{"compound": "ordered TiGe0.25Si0.75 (100)", "space_group": "P2_1/m, no. 11", "system": "top layer Ti2Si2, then GeSi", "method": "r2SCAN", "WF [eV]": 4.0}
{"compound": "ZrSiS (001)", "space_group": "P4/nmm, no. 129", "system": "top layer S, then Zr", "method": "r2SCAN", "WF [eV]": 4.8}
{"compound": "Y2Co7", "space_group": "R-3m", "system": "(0001) surface, ending in half a plane of Co over Y", "method": "r2SCAN", "WF [eV]": 2.8}
{"compound": "La21Fe8C12Bi7 (100)", "space_group": "Fm-3m, no. 225", "system": "top layer a half layer of C, then La5Bi5", "method": "r2SCAN", "WF [eV]": 3.1}
{"compound": "ZnSnBi2 (101)", "space_group": "I-42d, no. 122", "system": "top layer Zn, then Bi", "method": "r²SCAN+rVV10", "WF [eV]": 4.5}
{"compound": "CuIrO4 (110)", "space_group": "Cmmm, no. 65", "system": "top layer a half layer of Cu, then O", "method": "r2SCAN", "WF [eV]": 5.6}
{"compound": "La4MgCo (100)", "space_group": "F-43m, no. 216", "system": "top layer 2 Co, then 2 La", "method": "r2SCAN", "WF [eV]": 3.0}
{"compound": "Y4Mg3Ru2 (10-1)", "space_group": "P2/m, no. 10", "system": "top layer YMg, then Y", "method": "r2SCAN", "WF [eV]": 3.1}
{"compound": "fcc Cs (110)", "system": "top layer Cs, then Cs", "expt.": "Cs (bcc, Im-3m): work function 2.18 eV (single crystal, (110) face)", "method": "r2SCAN", "WF [eV]": 1.9}
{"compound": "Ga2VO4 (011)", "space_group": "Imma, no. 74", "system": "top layer a half layer of Ga, then Ga and O", "method": "r2SCAN", "WF [eV]": 4.4}
{"compound": "Zr3AlC (001)", "space_group": "Cmcm, no. 63", "system": "top layer ZrAl, then Zr", "method": "r2SCAN", "WF [eV]": 3.8}
{"compound": "MoP4 (010)", "space_group": "C2/c, no. 15", "system": "top layer 2 P, then Mo", "method": "r2SCAN", "WF [eV]": 4.6}
{"compound": "Sc2MgPd4Al", "space_group": "P4/mmm", "system": "(101) surface, ending in 2 Pd over MgAl", "method": "r2SCAN", "WF [eV]": 4.2}
{"compound": "Zr3InN", "space_group": "Cmcm", "system": "(001) surface, ending in ZrIn over Zr", "method": "r2SCAN", "WF [eV]": 4.0}
{"compound": "BaMg2InGa", "space_group": "I4mm", "system": "(001) surface, ending in half a plane of Ba over Ga", "method": "r2SCAN", "WF [eV]": 2.2}
{"compound": "WMoFeB2 (011)", "space_group": "Imm2, no. 44", "system": "top layer a half layer of Fe, then MoB", "method": "r2SCAN", "WF [eV]": 4.0}
{"compound": "LaRh3Si2 (010)", "space_group": "Imma, no. 74", "system": "top layer a half layer of LaRh, then Si", "method": "r2SCAN", "WF [eV]": 2.8}
{"compound": "Th2Au (110)", "space_group": "I4/mcm, no. 140", "system": "top layer 2 Th, then Th", "method": "r2SCAN", "WF [eV]": 2.9}
{"compound": "DyPd2Ga (100)", "space_group": "Pnma, no. 62", "system": "top layer Dy, then Ga", "method": "r2SCAN", "WF [eV]": 2.9}
{"compound": "Sc3GeS2 (011)", "space_group": "Immm, no. 71", "system": "top layer a half layer of Sc, then S, Sc and Ge", "method": "r2SCAN", "WF [eV]": 2.1}
{"compound": "Y2Co", "space_group": "C2/m", "system": "(10-1) surface, ending in Y over Y and Co", "method": "r2SCAN", "WF [eV]": 2.7}
{"compound": "NbAs2", "space_group": "C2/m", "system": "(20-1) surface, ending in As over As and Nb", "method": "r2SCAN", "WF [eV]": 5.0}
{"compound": "TbAg2Si2", "space_group": "I4/mmm", "system": "(101) surface, ending in Ag over Si", "method": "r2SCAN", "WF [eV]": 4.5}
{"compound": "Cr2TiS4 (001)", "space_group": "C2/m, no. 12", "system": "top layer Cr, then S", "method": "r2SCAN", "WF [eV]": 3.7}
{"compound": "MgCu4Sn (110)", "space_group": "F-43m, no. 216", "system": "top layer MgCu2Sn, then 2 Cu", "method": "r2SCAN", "WF [eV]": 4.1}
{"compound": "Ti2Sn3", "space_group": "Cmce", "system": "(100) surface, ending in Ti0.75Sn0.75 (out of TiSn) over TiSn2", "method": "r2SCAN", "WF [eV]": 4.1}
{"compound": "CaRuZn (001)", "space_group": "Imma, no. 74", "system": "top layer a half layer of Zn, then Ca", "method": "r2SCAN", "WF [eV]": 3.1}
{"compound": "BaMgZn2Al (001)", "space_group": "I-4m2, no. 119", "system": "top layer Zn, then MgAl", "method": "r2SCAN", "WF [eV]": 4.1}
{"compound": "W2C", "space_group": "P-31m", "system": "(10-10) surface, ending in W2C over W2C", "expt.": "W2C (phase not stated): work function 4.58 eV (thermionic emission)", "method": "r2SCAN", "WF [eV]": 4.3}
{"compound": "Zr2Ga (100)", "space_group": "I4/mcm, no. 140", "system": "top layer a half layer of Ga, then Zr", "method": "r2SCAN", "WF [eV]": 4.0}
{"compound": "VB3", "space_group": "C2/m", "system": "(111) surface, ending in B over B and V", "method": "r2SCAN", "WF [eV]": 4.9}
{"compound": "C15 YNi2 (111)", "system": "top layer Ni, then Y", "method": "r2SCAN", "WF [eV]": 3.6}